{"formula": "BN", "sg": "No. 216", "case": "substitutional O impurity at the N site complexed with H at an interstitial site, charge 0, C3v symmetry, atom: the defect's O, with 3 B as neighbours", "xc": "r²SCAN", "highest single-atom vibrational wavenumber with all other atoms frozen [cm^-1]": 694, "middle principal Einstein frequency of the atom with the rest of the lattice held fixed [cm^-1]": 684, "Einstein wavenumber along the softest principal axis (all other atoms fixed) [cm^-1]": 597}
{"formula": "bare Ti(0001) slab", "case": "surface Ti atom (bonded to 9 Ti, and to O, F and C of the adsorbate; level with the adsorbate-free surface's top heavy atom) beside reacted hexafluoroacetylacetone (enol) (split into C5HF4O2 (on Ti), 2 × F (on Ti) and H (on Ti)), 0.84 nm⁻² coverage", "xc": "r2SCAN on r2SCAN+rVV10 geometries", "remark": "other products may be lower", "ground-state q_Bader(Ti) [e]": 0.38, "Bader charge of Ti with the core hole (hole charge included) [e]": -0.19}
{"formula": "hexagonal GaN", "case": "substitutional F impurity at the N site complexed with a substitutional Sc impurity at the Ga site, μ_tot(q = +2) = 0 μB, μ_tot(q = +1) = 1 μB", "xc": "r²SCAN", "remark": "one charge is never the lowest (negative U); from an extrapolated curve; such values missed their lab check", "lattice relaxation energy in charge state +1, starting from the relaxed structure of charge state +2 [eV]": 1.17}
{"formula": "β-Si3N4(0001) with 6.0 NH2 and 6.0 NH per nm²", "case": "etch step (*N)2(*NH)Si(SH) + HCl(g) → (*N)2(*NH)SiCl + H2S(g) (HCl replacing SH), 1.50 nm² cell", "xc": "transition-state theory on r2SCAN+rVV10", "remark": "this method missed its lab check on barriers; a higher saddle may lie on the way; a lower path may exist; the saddle may be that of another motion", "log₁₀ of the barrier-crossing rate (s⁻¹ per free site) from the gas phase at 250 °C and 1 Torr": -8.5, "log₁₀ of the barrier-crossing rate (s⁻¹ per free site) from the gas phase at 600 °C and 1 Torr": -3.6}
{"formula": "the reaction IrCl(CO)3* → Ir(CO)3* + Cl* on Ir(111) precovered with 15.5 Zn per nm²", "case": "1.03 nm² cell", "xc": "harmonic transition-state theory on optB88-vdW//rev-vdW-DF2", "remark": "the same calculation in rev-vdW-DF2 missed its lab check on clean surfaces' barriers; it may split as it lands; DFT didn't follow the whole path; may be too fast, as any rise to the separated fragments isn't counted", "log10 of the forward rate constant in s⁻¹ at 200 °C": 10.7, "log10 of the forward rate constant in s⁻¹ at 300 °C": 11.1, "log10 of the forward rate constant in s⁻¹ at 400 °C": 11.3}
{"formula": "monoclinic ZrO2", "case": "substitutional Nb impurity at the Zr site complexed with a native O interstitial, charge -2, spin 1/2, about C1 symmetry, nucleus: Zr with 7 O at 2.05 to 2.38 Å, 3.42 Å from the atom with the most spin", "xc": "DD-PBE0 on HSE06 geometries", "remark": "not checked against measurements", "quadrupolar coupling constant of ⁹¹Zr [MHz]": -32.3}
{"formula": "4H-SiC", "sg": "No. 186", "case": "Ta at an interstitial site, 4H polytype, +3 charge state, defect concentration 1×10²⁰ cm⁻³, free-carrier scattering neglected, directionally averaged", "xc": "PBEsol (partly with r2SCAN force constants) + T-matrix and Boltzmann transport", "remark": "the same calculation in r2SCAN missed its lab check on dopants that give free carriers; the defect's scattering is probably a little low; from a small supercell, whose images affect the defect strongly", "κ_lat(200 K) [W m⁻¹ K⁻¹]": 129, "κ_lat(400 K) [W m⁻¹ K⁻¹]": 75.9, "κ_lat(600 K) [W m⁻¹ K⁻¹]": 58.0}
{"formula": "electron-induced gas-phase heterolytic cleavage of SiF3(OAc) to SiF3⁻ and OAc⁺ with rearrangement of the cation", "xc": "CCSD(T)//ωB97X-D3(BJ)", "remark": "not checked against measurements", "reaction threshold energy from thermochemistry at 0 K [eV]": 10.76}
{"formula": "LiNbO3-type LiTaO3", "case": "Au at an interstitial site", "xc": "HSE06", "remark": "a lower state may be missing; spin-orbit coupling matters here, and is left out; a less sure level; less sure for a partly filled d or f shell; a charge may not be stable; the host's gap is unsure; the guest may have taken a host atom's site; this method missed its lab check", "transition level ε(4+/3+) measured from the VBM [eV]": 1.83, "transition level ε(4+/3+) measured down from the CBM [eV]": 3.60}
{"formula": "isolated Sb atom adsorbed at the B-type ledge of Rh(111) (triangular microfacet geometry)", "xc": "transition-state theory on r2SCAN+rVV10 with PBEsol's prefactor", "remark": "this method missed its lab check on barriers; the slab's magnetism may be an artefact", "hop-over (roll-over) step-descent rate per path at 25 °C [s⁻¹]": 5.0, "hop-over (roll-over) step-descent rate per path at 100 °C [s⁻¹]": 1100, "hop-over (roll-over) step-descent rate per path at 250 °C [s⁻¹]": 480000, "hop-over (roll-over) step-descent rate per path at 400 °C [s⁻¹]": 1.4e+07}
{"formula": "amorphous InZnO_x (In/Zn = 2/1)", "case": "In atom (bonded to 6 O; 3.80 Å from the defect) at interstitial H (charge -1; as H on metal; nearest metals Zn at 1.6 Å, Zn at 2.2 Å, Zn at 2.7 Å, In at 2.8 Å and Zn at 3.0 Å)", "xc": "HSE06 on r2SCAN geometries", "remark": "such values missed their lab check, which had only other elements; a learned potential made the glass; usually not the lowest form at this charge; includes a lasting rearrangement of the glass", "nuclear quadrupole interaction constant C_Q(¹¹⁵In) [MHz]": 139}
{"formula": "α-cristobalite SiO2(101) with a single-silanol density of 4.9 nm⁻²", "case": "reaction O-Si(SiCl3)(OH)2* + H2O → O-Si(OH)3* + SiHCl3 (co-reactant's ligand exchange; following O-H* + Si2Cl6 → O-Si(SiCl3)Cl2* + HCl and then O-Si(SiCl3)Cl2* + H2O → O-Si(SiCl3)Cl(OH)* + HCl and then O-Si(SiCl3)Cl(OH)* + H2O → O-Si(SiCl3)(OH)2* + HCl; the grafted Si is bonded to one O of the surface; SiCl3 = trichlorosilyl), periodic cell with a 1.63 nm² cross section", "xc": "r2SCAN+rVV10", "TS bond length of the new H-Si bond [Å]": 2.92, "TS bond length of the new Si-O bond [Å]": 1.76, "TS bond length of the scissile O-H bond [Å]": 0.98, "Si-Si distance at the transition state (a bond that the reaction breaks) [Å]": 2.99}